First-principles data

Calculations on Ir5V3 (Amm2) with optB86b-vdW yield an atomic volume of 13.8 Å3/atom.
Calculations on O1-nickel(IV) oxide (applied [1-100]–[0001] shear of +1.2%) with rVV10 (remark: doubtful: it relaxed to a cell whose proportions differ from the given one's by over 8%) yield a strain energy per atom of 0.052 meV atom⁻¹ and a shear stress τ of 0.136 GPa.
Calculations on YCuSrSe3 (P21/m) (same cell size and shape as SrCuBiSe3) with r2SCAN yield an average nearest-neighbour interatomic distance of 2.739 angstrom and a mean bond length between the Y site and its 6 nearest neighbours of 2.895 angstrom.
With DD-r2SCANH, we obtain for ditantalum pentoxide (Pmmn) (-0.8% (100) biaxial strain) (remark: doubtful: the cell's symmetry or starting geometry may have kept it from a lower structure) a calculated band gap E_g of 4.27 eV. Measurements on unstrained Ta2O5 (phase not stated) find a band gap of 3.9 eV.
With PBEsol, we obtain for AlCa2Ba (P4/mmm) an average DOS within approximately ±0.2 eV of the Fermi level of 1.149 states/eV per atom, an average v_F of 3.090 10⁵ m/s, an arithmetic mean of the Voigt and Reuss shear moduli of 14.10 GPa, a Young's modulus (Voigt–Reuss–Hill average) of 34.06 GPa, an elastic stiffness constant C11 of 40.60 GPa and an elastic stiffness constant C12 of 5.17 GPa.
With LDA, we obtain for BaYF5 (P4/mmm) (remark: doubtful: it includes the strain energy of another functional's geometry) a formation energy of -4.32 eV atom⁻¹.
Calculations on GaPtZr (P63/mmc) with MACE-MPA-0 (machine-learned potential) yield a B_0 of 141 GPa.
With LDA, we obtain for CoZn3N (P4/mmm) (uniaxially strained by -1% along [001]) a magnetic moment of 0.07 μB per atom.
Calculations on ordered Na0.25Li0.75Cl0.5I0.5 (C2) with SG4 (remark: doubtful: it includes the strain energy of another functional's geometry) yield a formation energy of -1.48 eV atom⁻¹.
Calculations on ZnCuPdLa (R3m) (-3.6% (11-20) biaxial strain) with PET-OMat-S (machine-learned potential) yield a lowest optical phonon frequency at Γ (imaginary shown as negative) of 85.31 cm^-1.
With HSE06, we obtain for Ag2Hf (P4/nmm) (remark: doubtful) an average DOS within approximately ±0.2 eV of the Fermi level of 0.222 states/eV per atom.
With HSE06, we obtain for TaV5C3 (R3) (remark: doubtful: it includes the strain energy of another functional's geometry) a formation energy of -0.63 eV atom⁻¹.